Simulation summary

Ga4PAs2Sb in R3m by DFT-PBEsol → calculated density 5.151 g/cc, average distance from each atom to its closest neighbor 2.437 Å, a-axis length 4.044 Å, lattice constant c 39.71 Å, average Ga-site bond length (4 nearest neighbors) 2.480 Å
monoclinic Hg2P3 in C2/m, monoclinic by DFT-PBEsol → calculated density 7.213 g/cc, average distance from each atom to its closest neighbor 2.389 Å, a-axis length 5.682 Å, unit-cell parameter b 19.38 Å, lattice constant c 4.340 Å, lattice angle β of the conventional cell 107.8 °
cubic Li2TaNbO6 in Fm-3m, cubic by DFT-PBEsol → calculated density 5.257 g/cc, average distance from each atom to its closest neighbor 2.125 Å, a-axis length 7.856 Å, average Li-site bond length (12 nearest neighbors) 2.777 Å
B2 ScRu in Pm-3m, +3% uniaxial strain along [110] by DFT-PBEsol → calculated density 7.542 g/cc, average distance from each atom to its closest neighbor 2.715 Å, shortest Ru–neighbor distance in the first coordination shell 2.715 Å, maximum distance from Ru to its first-shell neighbors 2.794 Å, mean lateral strain ε_lat -0.958 %; vs experiment: unstrained ScRu (B2, Pm-3m): density 7.4 g/cm³
WPBr in P-6m2 by PBE+D3(BJ) → calculated density 9.186 g/cc, average distance from each atom to its closest neighbor 2.546 Å, a-axis length 3.165 Å, lattice constant c 12.29 Å, average Br-site bond length (3 nearest neighbors) 2.646 Å
trigonal GaAlNSb in P3m1, trigonal by DFT-PBEsol → calculated density 5.386 g/cc, average distance from each atom to its closest neighbor 2.108 Å, a-axis length 3.135 Å, lattice constant c 8.421 Å, average Sb-site bond length (4 nearest neighbors) 3.028 Å
La2PbHfO6 in R-3 by DFT-PBE → calculated density 7.597 g/cc, average distance from each atom to its closest neighbor 2.202 Å, a-axis length 6.211 Å, lattice constant c 14.91 Å, average Hf-site bond length (6 nearest neighbors) 2.104 Å
rhombohedral LaFe2BiO6 in R32, rhombohedral by DFT-PBEsol → calculated density 8.267 g/cc, average distance from each atom to its closest neighbor 2.029 Å, a-axis length 5.454 Å, lattice constant c 13.00 Å, average Fe-site bond length (6 nearest neighbors) 1.939 Å
rhombohedral Tl2Al2SO3 in R-3m, rhombohedral by DFT-PBE → calculated density 5.560 g/cc, average distance from each atom to its closest neighbor 2.220 Å, a-axis length 5.754 Å, lattice constant c 16.96 Å, average Tl-site bond length (23 nearest neighbors) 3.732 Å
trigonal CuSbCl2I2 in P3m1, trigonal by PBE+D3(BJ) → calculated density 5.072 g/cc, average distance from each atom to its closest neighbor 2.804 Å, a-axis length 4.146 Å, lattice constant c 11.22 Å, average Cu-site bond length (6 nearest neighbors) 2.758 Å
tetragonal Sr2TiSnO6 in P4/mmm, tetragonal by DFT-PBEsol → calculated density 5.774 g/cc, average distance from each atom to its closest neighbor 2.120 Å, a-axis length 3.984 Å, lattice constant c 7.933 Å, average Sr-site bond length (12 nearest neighbors) 2.813 Å
tetragonal Ba2BiTaO6 in P4/mmm, tetragonal by DFT-PBEsol → calculated density 8.079 g/cc, average distance from each atom to its closest neighbor 2.246 Å, a-axis length 4.268 Å, lattice constant c 8.581 Å, average Bi-site bond length (6 nearest neighbors) 2.212 Å